Computed values

Crystal & System & Functional & Remark & Result \\
\hline
amorphous SiO2 with 4.1 OH per nm² & etch step (*O)3Si(OH) + HCl(g) → (*O)2SiCl(OH) + *OH (HCl breaking the Si-O back bond), at a site where one Si atom starts bonded to O at 1.60, O at 1.63, O at 1.64, O at 1.64 Å, 1.45 nm² cell & RPBE//r2SCAN+rVV10 & r2SCAN+rVV10 missed its lab check on barriers; one patch of a glass that a learned potential made; one site of one small amorphous model; the surface is metastable, as it has a lower form & reaction barrier with respect to the adsorbed reactant 1.44 eV; energy of the transition state relative to the isolated reactants 1.41 eV; activation energy of the reverse reaction 1.29 eV \\
Si(100)-(2×1) with mixed OH/H termination, one OH and one H on every dimer, all OH on a common side of the row & etch step (*Si)2(*SiH)Si(OH) + HF(g) → (*Si)2SiF(OH) + *SiH2 (HF breaking the Si-Si dimer bond), in-plane supercell area: 1.18 nm2 & HSE06-D3(BJ)//r2SCAN+rVV10 & r2SCAN+rVV10 missed its lab check on barriers; a higher saddle may lie on the way; a lower path may exist & reaction barrier with respect to the adsorbed reactant 2.06 eV; energy of the transition state relative to the isolated reactants 1.37 eV; activation energy of the reverse reaction 2.68 eV \\
a-Si$_{3}$N$_{4}$ with an areal density of 4.3 per nm² for NH$_{2}$ and 4.3 per nm² for NH & reaction MoOF4 → MoOF3* + F* (opening one of the surface's Si-N bonds), 1.16 nm² periodic slab model & HSE06-D3(BJ)//r2SCAN+rVV10 & r2SCAN+rVV10 missed its lab check on barriers; an electron probably moves on adsorption; its edge-sharing tetrahedra may be unusually reactive; one patch of a glass that a learned potential made; the slab has a lower form & energy barrier with respect to the adsorbed state 0.79 eV \\
amorphous Al$_{2}$O$_{3}$ surface with an OH density of 7.2 nm⁻² & reaction WF6 → WF5* + F*, 1.11 nm² periodic slab model & ωB97M-V//r2SCAN+rVV10 & r2SCAN+rVV10 missed its lab check on barriers; a higher saddle may lie on the way; includes a surface proton's move; one patch of a glass that a learned potential made; other bonds change too; the saddle may be that of another motion; the slab has a lower form & energy barrier with respect to the adsorbed state 0.47 eV \\
amorphous Si2N2O with 1.7 NH2, 3.4 OH and 3.4 NH per nm² & etch step (*NH)(*O)SiF2 + HF(g) → (*O)SiF3···*NH2 (HF adding across the Si-N back bond; once the site has reacted with 1 HF), at the Si that starts bonded to F at 1.58, F at 1.60, O at 1.62 and N at 1.68 Å, 1.18 nm² cell & HSE06-D3(BJ)//r2SCAN+rVV10 & r2SCAN+rVV10 missed its lab check on barriers; a higher saddle may lie on the way; its edge-sharing tetrahedra may be unusually reactive; one patch of a glass that a learned potential made; one site of one small amorphous model; the surface is metastable, as it has a lower form & reaction barrier measured from the adsorbed initial state 1.26 eV; E(TS) − E(separated reactants) 0.52 eV; reverse barrier height 0.88 eV \\
Si(001)-(2×1):Cl & reaction P(SiH3)3(g) + Cl* → P(SiH3)2* + SiH3Cl(g) (exchange with a surface group; the two bonds swap partners) at a surface Ge atom next to Ge, 2.36 nm² simulation cell & rev-vdW-DF2//r2SCAN+rVV10 & not checked against measurements & activation energy with respect to the adsorbed reactant 0.91 eV; apparent activation energy (TS relative to the separated reactants) 0.59 eV; activation energy of the reverse reaction starting from the adsorbed products 0.54 eV \\
amorphous HfO$_{2}$ surface with an OH density of 6.7 nm⁻² & reaction C5H13O3Si* + H* → C5H14O3Si at a full inhibitor layer of trimethoxy(propyl)silane (bound by Si(nPr)(OMe)3 + H* → SiC5H13O2* + CH4O; 2.5 per nm²), 1.19 nm² periodic slab model & HSE06-D3(BJ)//r2SCAN+rVV10 & r2SCAN+rVV10 missed its lab check on layers' densities and losses; a higher saddle may lie on the way; one patch of a glass that a learned potential made & E$_{a}$ 1.13 eV \\
amorphous TiO$_{2}$ surface with an OH density of 4.1 nm⁻² & reaction O-H* + MoO2Br2 → O-MoOBr2(OH)*, 1.46 nm² periodic slab model & rev-vdW-DF2//r2SCAN+rVV10 & r2SCAN+rVV10 missed its lab check on barriers; a higher saddle may lie on the way; an unconfirmed saddle; one patch of a glass that a learned potential made & energy barrier with respect to the adsorbed state 0.83 eV; apparent barrier (transition state vs. separated reactants) -0.17 eV \\
otherwise H-terminated Ge(110) & reaction SiH3* + H* → SiH2* + H2(g) (elimination from an adsorbed fragment; the group's H leaves with the other site's H) at two bonded surface atoms (Ge-SiH3 and Ge-H), 1.36 nm² simulation cell & RPBE//r2SCAN+rVV10 & not checked against measurements & E$_{a}$ 1.96 eV \\
W(110) (clean surface) & reaction CF3COOH → C2OF3* + O* + H* (in which further bonds part too), 1.13 nm² periodic slab model & RPBE//r2SCAN+rVV10 & r2SCAN+rVV10 missed its lab check on barriers & energy barrier with respect to the adsorbed state 0.62 eV; apparent barrier (transition state vs. separated reactants) -0.25 eV \\
(0001) surface of cobalt with all fcc hollow sites occupied by hydrogen atoms & reaction BuSH → SH* + C4H9* (BuSH = butanethiol), 0.84 nm² periodic slab model & optB88-vdW//r2SCAN+rVV10 & r2SCAN+rVV10 missed its lab check on barriers & energy barrier with respect to the adsorbed state 1.97 eV; apparent barrier (transition state vs. separated reactants) 1.29 eV \\
otherwise clean Ge$_{0.875}$Sn$_{0.125}$(001)-(2×1) coherently strained to Ge (−1.9% strain) & reaction Cl* + H* → HCl(g) (recombinative desorption) at the two atoms of one dimer (Ge-Cl and Ge-H), 2.56 nm² simulation cell & rev-vdW-DF2//r2SCAN+rVV10 & r2SCAN+rVV10 missed its lab check on barriers; one random arrangement of the alloy & E$_{a}$ 1.36 eV; activation energy of the reverse reaction starting from the adsorbed products 0.07 eV; max(E$_{j}$ − E$_{i}$) over all states i and later states j of the reaction path, including the desorbed state 1.52 eV \\